Relaxed structures from a DFT study of N on As's site at the As core of the 30° Shockley partial in GaAs (F-43m)

They can include metastable forms and reference structures, such as a clean host or a free molecule. Learned potentials proposed many of the starting structures, and made any amorphous part.

The defect in the dipole's cell (As287Ga288N, charge +2), relaxed in r2SCAN:
576
Lattice="21.4436 -19.6645 0.9696 20.3312 19.6645 -0.8532 0 0 16.0337" pbc="T T T"
As 12.492 9.404 -0.367
Ga 28.72 10.228 -0.279
As 17.189 6.128 -0.193
As 24.15 6.123 -0.154
Ga 19.51 6.936 -0.158
Ga 26.457 6.939 -0.203
As 19.482 9.391 -0.168
As 26.423 9.391 -0.206
Ga 14.825 10.212 -0.239
Ga 21.798 10.201 -0.16
As 14.851 12.674 -0.208
Ga 24.219 3.669 -0.099
As 21.794 12.655 -0.121
Ga 17.18 13.486 -0.136
Ga 24.102 13.468 -0.144
As 24.101 15.917 -0.053
As 17.248 15.945 -0.044
Ga 19.578 16.777 -0.018
As 12.875 -0.481 0.06
Ga 26.863 -2.863 0.234
Ga 12.969 -2.949 0.258
As 31.641 -3.59 0.395
Ga 10.701 -6.272 0.462
Ga 31.621 -6.074 0.493
As 10.729 -3.855 0.509
As 8.38 -7.004 0.61
Ga 6.05 -2.91 0.752
Ga 33.995 -2.812 0.861
As 6.081 -0.449 0.88
Ga 3.874 0.451 0.978
As 41.228 -0.423 1.106
Ga 38.936 0.411 1.17
As 4.232 2.881 1.209
As 34.165 -0.369 1.292
Ga 6.622 3.626 1.261
As 6.649 6.099 1.364
Ga 34.489 3.753 1.51
As 34.526 6.196 1.545
Ga 8.982 6.917 1.547
As 9.466 -0.682 1.56
Ga 11.325 10.248 1.612
As 11.417 2.813 1.667
As 32.192 2.993 1.683
As 13.684 6.127 1.711
Ga 29.909 7 1.679
As 29.889 9.439 1.701
Ga 13.733 3.672 1.786
As 27.622 6.135 1.793
Ga 16.011 6.941 1.797
As 15.995 9.399 1.779
As 22.954 9.385 1.841
Ga 18.319 10.209 1.833
Ga 25.264 10.196 1.808
As 25.251 12.646 1.842
As 18.424 2.854 1.898
As 25.383 2.854 1.909
Ga 20.74 3.666 1.913
Ga 27.682 3.679 1.853
As 20.674 6.119 1.856
Ga 22.987 6.931 1.851
As 18.332 12.668 1.873
Ga 20.651 13.483 1.893
As 23.217 -0.423 2.039
As 30.045 -0.412 1.955
Ga 11.625 0.384 1.958
Ga 18.542 0.404 2.039
Ga 25.52 0.399 2.006
As 20.694 15.942 1.987
Ga 23.006 16.772 1.974
As 16.229 -0.419 2.066
As 18.732 -16.789 2.215
Ga 21.045 -15.959 2.177
As 21.042 -3.687 2.181
Ga 16.398 -2.871 2.199
Ga 23.357 -2.877 2.185
As 21.11 -13.504 2.257
Ga 16.499 -12.667 2.318
Ga 23.433 -12.69 2.263
As 16.502 -10.217 2.339
As 23.454 -10.233 2.29
Ga 18.813 -9.407 2.292
Ga 25.781 -9.425 2.332
As 18.789 -6.952 2.27
As 25.77 -6.966 2.303
Ga 14.145 -6.153 2.345
Ga 21.103 -6.143 2.253
As 14.104 -3.696 2.29
As 28.052 -3.684 2.281
Ga 30.372 -2.826 2.322
Ga 28.095 -6.142 2.375
Ga 32.17 0.652 2.389
As 30.449 -10.269 2.478
Ga 11.869 -9.419 2.469
As 11.843 -6.971 2.49
As 32.79 -6.939 2.532
Ga 9.532 -2.994 2.453
Ga 7.221 -6.206 2.631
As 7.23 -3.77 2.685
Ga 7.463 0.361 2.738
Ga 35.129 -6.154 2.754
As 35.187 -3.693 2.846
Ga 37.54 -2.891 2.937
As 2.823 -0.427 2.993
Ga 0.544 0.42 3.051
As 37.79 -0.436 3.157
Ga 35.505 0.37 3.261
As 7.796 2.781 3.276
As 35.616 2.861 3.47
Ga 10.155 3.577 3.6
As 10.159 6.063 3.584
Ga 33.377 7.001 3.568
As 12.49 9.402 3.643
Ga 31.087 3.848 3.696
As 31.051 6.262 3.688
Ga 12.485 6.927 3.69
Ga 28.733 10.222 3.727
As 14.916 2.852 3.827
As 28.843 2.859 3.846
As 17.183 6.122 3.817
Ga 26.463 6.945 3.803
As 19.483 9.391 3.839
As 26.428 9.396 3.801
Ga 14.82 10.216 3.771
Ga 21.801 10.206 3.849
As 14.841 12.681 3.804
As 21.914 2.85 3.926
Ga 17.244 3.667 3.882
Ga 24.219 3.667 3.907
As 24.156 6.122 3.852
Ga 19.506 6.934 3.852
As 21.809 12.664 3.886
Ga 17.171 13.486 3.879
Ga 24.122 13.483 3.863
As 24.17 15.942 3.942
As 19.747 -0.42 4.034
Ga 14.996 0.404 4.035
Ga 22.048 0.397 4.027
Ga 28.916 0.377 3.98
As 17.227 15.945 3.979
Ga 19.552 16.773 4.002
As 12.654 -0.438 4.098
As 26.629 -0.426 4.053
As 22.188 -16.784 4.178
Ga 17.578 -15.961 4.233
Ga 24.521 -15.956 4.186
As 17.569 -3.688 4.202
As 24.531 -3.697 4.214
Ga 19.873 -2.873 4.172
As 17.641 -13.503 4.308
As 24.589 -13.502 4.272
Ga 19.953 -12.684 4.269
Ga 26.929 -12.707 4.325
As 19.967 -10.227 4.295
As 26.956 -10.241 4.347
Ga 22.286 -9.416 4.29
As 15.32 -6.959 4.335
As 22.267 -6.959 4.268
Ga 24.59 -6.153 4.292
Ga 17.626 -6.142 4.273
Ga 12.915 -2.88 4.28
Ga 26.85 -2.872 4.25
As 13.043 -10.226 4.443
Ga 15.346 -9.408 4.353
As 29.298 -6.939 4.405
As 31.659 -3.586 4.399
Ga 29.286 -9.414 4.454
Ga 10.658 -6.135 4.497
Ga 31.628 -6.071 4.498
As 10.617 -3.657 4.53
As 8.376 -6.997 4.616
Ga 6.16 -2.913 4.737
As 6.409 -0.452 4.836
Ga 34.037 -2.847 4.856
Ga 32.254 0.649 4.874
Ga 4.09 0.409 4.953
As 41.151 -0.426 5.145
Ga 38.864 0.416 5.217
As 4.249 2.867 5.208
As 34.381 -0.433 5.289
Ga 6.599 3.665 5.263
As 6.65 6.127 5.367
Ga 34.509 3.762 5.491
Ga 8.986 6.928 5.548
As 32.229 2.975 5.648
As 34.531 6.205 5.559
Ga 11.325 10.254 5.619
As 11.38 2.786 5.693
As 13.674 6.115 5.723
Ga 29.903 7.006 5.718
As 29.888 9.442 5.723
Ga 13.715 3.653 5.798
Ga 27.673 3.682 5.832
As 27.617 6.138 5.802
Ga 16.005 6.935 5.805
As 15.994 9.395 5.784
As 22.956 9.386 5.849
Ga 18.319 10.206 5.84
Ga 25.266 10.196 5.817
As 18.434 2.856 5.901
As 25.376 2.852 5.918
Ga 20.747 3.668 5.919
As 20.679 6.122 5.862
Ga 22.991 6.932 5.855
As 25.252 12.646 5.855
As 18.338 12.665 5.877
Ga 20.657 13.485 5.897
As 16.276 -0.42 6.007
As 30.241 -0.355 5.951
Ga 18.574 0.405 6.01
Ga 25.481 0.397 6.041
As 20.715 15.943 5.982
Ga 23.032 16.778 5.963
As 23.189 -0.427 6.059
As 18.718 -16.786 6.228
Ga 21.035 -15.955 6.19
As 21.035 -3.689 6.194
Ga 16.398 -2.872 6.192
Ga 23.35 -2.88 6.198
Ga 11.604 0.376 6.209
As 21.106 -13.5 6.268
Ga 16.504 -12.662 6.326
Ga 23.428 -12.68 6.275
As 23.454 -10.224 6.299
Ga 18.812 -9.406 6.304
Ga 25.784 -9.419 6.34
As 18.784 -6.951 6.284
As 25.779 -6.957 6.311
Ga 14.152 -6.158 6.34
Ga 21.099 -6.144 6.265
As 14.106 -3.704 6.265
As 28.075 -3.664 6.286
Ga 30.401 -2.789 6.32
As 16.501 -10.212 6.353
As 11.855 -6.993 6.448
Ga 28.106 -6.128 6.381
As 30.45 -10.262 6.484
Ga 11.873 -9.434 6.453
As 32.787 -6.935 6.543
Ga 7.224 -6.216 6.647
As 7.216 -3.777 6.732
Ga 9.513 -3.009 6.657
Ga 35.125 -6.15 6.775
As 35.173 -3.689 6.883
As 2.877 -0.42 6.936
Ga 37.521 -2.878 6.961
Ga 0.588 0.419 7.008
Ga 7.342 0.428 6.964
As 9.511 -0.613 7.246
As 37.712 -0.417 7.22
As 7.755 2.847 7.294
Ga 35.412 0.444 7.351
As 35.601 2.905 7.49
Ga 10.142 3.609 7.606
As 10.153 6.085 7.593
Ga 33.367 7.013 7.583
As 12.492 9.409 7.65
Ga 31.088 3.732 7.684
As 31.069 6.186 7.689
Ga 12.486 6.936 7.696
Ga 28.722 10.228 7.738
As 14.949 2.856 7.829
As 28.815 2.884 7.845
As 17.195 6.135 7.823
Ga 26.457 6.938 7.814
As 19.487 9.397 7.848
As 26.425 9.39 7.811
Ga 14.826 10.215 7.778
As 14.853 12.677 7.809
Ga 28.999 0.438 7.915
As 21.913 2.85 7.936
Ga 17.262 3.683 7.884
Ga 24.219 3.669 7.916
As 24.151 6.123 7.863
Ga 19.515 6.942 7.859
Ga 21.803 10.207 7.857
As 21.803 12.664 7.896
Ga 17.184 13.488 7.883
Ga 24.114 13.477 7.873
As 19.723 -0.417 8.048
As 26.697 -0.413 8.029
Ga 15.209 0.416 8.023
Ga 22.026 0.396 8.045
As 17.253 15.947 7.975
As 24.139 15.932 7.955
Ga 19.585 16.778 8.003
As 12.967 -0.46 8.085
As 22.195 -16.785 8.178
Ga 24.525 -15.959 8.186
As 17.551 -3.684 8.213
As 24.541 -3.691 8.22
Ga 19.86 -2.871 8.183
Ga 17.581 -15.957 8.252
As 17.642 -13.499 8.319
As 24.592 -13.505 8.274
Ga 19.955 -12.684 8.282
Ga 26.927 -12.703 8.336
As 19.972 -10.226 8.304
Ga 22.291 -9.414 8.302
As 22.273 -6.957 8.276
Ga 24.597 -6.15 8.3
Ga 17.614 -6.14 8.285
Ga 12.977 -2.92 8.289
Ga 26.862 -2.863 8.251
As 26.955 -10.238 8.358
Ga 15.333 -9.405 8.365
As 15.303 -6.953 8.351
As 29.294 -6.94 8.415
As 31.64 -3.589 8.412
As 13.018 -10.197 8.469
Ga 29.285 -9.415 8.463
Ga 10.728 -6.293 8.506
Ga 31.621 -6.072 8.51
As 10.749 -3.885 8.529
As 8.391 -7.005 8.624
Ga 6.104 -2.904 8.757
Ga 33.994 -2.811 8.878
As 6.154 -0.432 8.909
Ga 3.916 0.435 9.008
As 41.246 -0.423 9.141
Ga 38.95 0.411 9.196
As 4.224 2.879 9.226
As 34.163 -0.368 9.309
Ga 6.583 3.681 9.29
As 6.64 6.137 9.39
Ga 34.49 3.753 9.528
As 34.526 6.196 9.565
Ga 8.981 6.93 9.563
Ga 11.326 10.252 9.628
As 11.435 2.83 9.664
As 32.192 2.993 9.7
As 13.693 6.139 9.724
Ga 29.909 7.007 9.699
As 29.889 9.448 9.724
As 9.595 -0.614 9.769
Ga 13.752 3.687 9.789
As 27.623 6.139 9.812
Ga 16.02 6.951 9.812
As 16.001 9.407 9.795
Ga 18.325 10.216 9.85
Ga 25.272 10.207 9.824
As 18.437 2.86 9.912
As 25.383 2.855 9.926
Ga 20.749 3.673 9.929
Ga 27.682 3.682 9.871
As 20.681 6.127 9.872
Ga 22.994 6.939 9.867
As 22.962 9.393 9.858
As 18.34 12.674 9.89
As 25.265 12.659 9.859
Ga 20.661 13.49 9.911
As 30.043 -0.412 9.972
Ga 11.771 0.422 10
Ga 25.519 0.4 10.022
As 20.717 15.948 10.001
Ga 23.036 16.778 9.989
As 16.304 -0.419 10.068
As 23.215 -0.422 10.054
Ga 18.595 0.41 10.055
As 18.737 -16.788 10.235
Ga 21.051 -15.961 10.201
As 21.042 -3.686 10.196
Ga 16.401 -2.873 10.222
Ga 23.357 -2.876 10.201
As 21.114 -13.505 10.277
Ga 16.5 -12.666 10.335
Ga 23.437 -12.693 10.287
As 23.455 -10.235 10.311
Ga 18.813 -9.406 10.309
As 18.788 -6.951 10.286
As 25.771 -6.969 10.324
Ga 21.103 -6.141 10.27
As 14.103 -3.7 10.316
As 28.051 -3.684 10.298
Ga 30.371 -2.826 10.339
As 16.502 -10.215 10.356
Ga 25.783 -9.43 10.356
Ga 14.142 -6.152 10.367
Ga 28.094 -6.142 10.393
Ga 32.168 0.653 10.404
As 30.449 -10.26 10.496
Ga 11.864 -9.398 10.51
As 32.791 -6.936 10.549
Ga 9.582 -2.985 10.485
As 11.835 -6.944 10.561
Ga 7.236 -6.191 10.642
As 7.268 -3.752 10.701
Ga 35.13 -6.152 10.771
Ga 7.523 0.392 10.801
As 35.188 -3.692 10.863
Ga 37.541 -2.891 10.953
As 2.889 -0.426 11.042
Ga 0.59 0.415 11.081
As 37.79 -0.437 11.173
Ga 35.504 0.368 11.277
As 7.795 2.813 11.279
As 35.618 2.858 11.486
Ga 10.155 3.594 11.575
As 10.163 6.074 11.599
Ga 33.377 7.001 11.587
Ga 31.086 3.849 11.713
As 31.051 6.264 11.705
Ga 12.49 6.932 11.7
As 12.492 9.406 11.659
Ga 28.741 10.25 11.747
As 14.94 2.865 11.836
As 17.194 6.134 11.832
Ga 26.468 6.958 11.821
As 26.437 9.413 11.82
Ga 14.823 10.219 11.787
As 14.843 12.683 11.82
As 21.919 2.855 11.944
As 28.843 2.86 11.863
Ga 17.265 3.682 11.896
Ga 24.223 3.673 11.924
As 24.162 6.13 11.87
Ga 19.515 6.944 11.869
As 19.491 9.4 11.856
Ga 21.808 10.214 11.866
As 21.82 12.672 11.904
Ga 17.174 13.487 11.895
Ga 24.134 13.493 11.881
Ga 15.133 0.426 12.038
Ga 28.914 0.378 11.997
As 17.232 15.945 11.993
As 24.193 15.951 11.96
Ga 19.559 16.772 12.013
As 12.824 -0.446 12.059
As 19.763 -0.416 12.064
As 26.626 -0.425 12.07
Ga 22.061 0.401 12.051
As 22.2 -16.786 12.202
Ga 24.535 -15.966 12.217
As 17.578 -3.69 12.22
As 24.531 -3.696 12.231
Ga 19.881 -2.87 12.191
Ga 17.58 -15.962 12.251
As 17.643 -13.503 12.324
As 24.595 -13.51 12.297
Ga 19.954 -12.684 12.286
As 19.968 -10.226 12.312
Ga 22.287 -9.415 12.308
As 22.268 -6.958 12.284
Ga 24.591 -6.153 12.31
Ga 17.63 -6.144 12.292
Ga 12.897 -2.904 12.307
Ga 26.85 -2.871 12.268
Ga 26.934 -12.717 12.37
As 26.959 -10.248 12.377
Ga 15.349 -9.408 12.372
As 15.324 -6.96 12.353
As 29.298 -6.94 12.423
As 31.657 -3.587 12.416
As 13.046 -10.226 12.466
Ga 29.286 -9.414 12.476
Ga 31.627 -6.072 12.516
As 8.386 -6.961 12.64
Ga 10.64 -6.01 12.561
As 10.559 -3.49 12.673
Ga 6.189 -2.901 12.752
Ga 34.036 -2.849 12.872
As 6.56 -0.468 12.932
Ga 32.251 0.648 12.888
Ga 4.195 0.394 13.018
As 41.155 -0.427 13.153
Ga 38.867 0.416 13.229
As 4.282 2.856 13.236
As 34.377 -0.434 13.304
Ga 6.648 3.605 13.331
As 6.666 6.084 13.406
Ga 34.51 3.758 13.505
As 34.534 6.199 13.572
Ga 8.988 6.921 13.572
Ga 11.325 10.251 13.637
As 11.364 2.816 13.702
As 32.228 2.973 13.664
As 13.673 6.117 13.737
Ga 29.904 7.011 13.734
As 29.888 9.449 13.739
Ga 13.74 3.657 13.809
Ga 27.674 3.685 13.849
As 27.618 6.142 13.819
Ga 16.009 6.934 13.82
As 15.993 9.394 13.801
Ga 25.274 10.213 13.834
As 18.439 2.859 13.92
As 25.377 2.855 13.935
Ga 20.752 3.673 13.937
As 20.683 6.127 13.879
Ga 22.996 6.94 13.873
As 22.964 9.395 13.866
Ga 18.32 10.205 13.856
As 18.337 12.664 13.893
As 25.267 12.668 13.876
Ga 20.657 13.483 13.912
As 16.297 -0.421 14.048
As 30.24 -0.356 13.968
Ga 18.593 0.409 14.045
As 20.714 15.942 13.995
Ga 23.031 16.775 13.977
As 23.191 -0.425 14.084
Ga 25.483 0.399 14.062
Ga 11.923 0.487 14.086
As 18.72 -16.786 14.245
Ga 21.038 -15.957 14.208
As 21.039 -3.688 14.212
Ga 16.41 -2.875 14.21
Ga 23.353 -2.877 14.215
As 21.107 -13.501 14.285
Ga 16.505 -12.664 14.341
Ga 23.429 -12.682 14.294
As 23.455 -10.225 14.317
Ga 18.815 -9.406 14.321
As 18.788 -6.952 14.301
As 25.779 -6.957 14.33
Ga 21.102 -6.143 14.283
As 14.118 -3.709 14.279
As 28.075 -3.665 14.303
Ga 30.4 -2.79 14.337
As 16.505 -10.214 14.369
Ga 25.785 -9.419 14.363
Ga 14.158 -6.162 14.36
Ga 28.106 -6.128 14.4
As 30.451 -10.267 14.503
Ga 11.869 -9.42 14.464
As 11.852 -6.973 14.459
As 32.787 -6.937 14.56
Ga 7.241 -6.173 14.67
Ga 35.125 -6.152 14.791
As 7.22 -3.728 14.775
As 35.172 -3.69 14.898
As 2.874 -0.424 14.941
Ga 37.52 -2.879 14.974
Ga 9.398 -2.631 14.951
Ga 0.586 0.421 15.012
Ga 7.65 0.181 15.144
As 37.706 -0.418 15.228
As 7.833 2.703 15.337
Ga 35.407 0.443 15.364
As 35.599 2.903 15.505
As 10.16 6.074 15.61
Ga 33.37 7.006 15.592
N 9.215 -0.822 15.695
Ga 10.141 3.597 15.664
Ga 31.088 3.731 15.699
As 31.07 6.184 15.703
Ga 12.486 6.931 15.718
Ga 29.001 0.438 15.933
As 14.937 2.853 15.852
As 28.816 2.884 15.861
Ga 17.258 3.677 15.902
As 26.699 -0.412 16.048
Ga 15.157 0.411 16.033
As 21.912 2.85 15.956
As 19.718 -0.417 16.084
Ga 22.023 0.397 16.071
As 22.201 -16.785 16.194
Ga 24.536 -15.964 16.202
As 17.558 -3.684 16.232
As 24.542 -3.689 16.237
Ga 19.865 -2.871 16.201
Ga 17.578 -15.957 16.266
As 17.641 -13.5 16.335
As 24.596 -13.508 16.289
Ga 19.953 -12.683 16.296
As 19.972 -10.226 16.321
Ga 22.29 -9.413 16.317
As 22.274 -6.956 16.293
Ga 17.618 -6.141 16.302
Ga 24.597 -6.147 16.316
Ga 26.936 -12.717 16.357
As 26.957 -10.248 16.376
Ga 15.336 -9.408 16.381
As 15.31 -6.956 16.367
As 29.294 -6.944 16.432
As 13.023 -10.206 16.469
Ga 29.286 -9.419 16.481
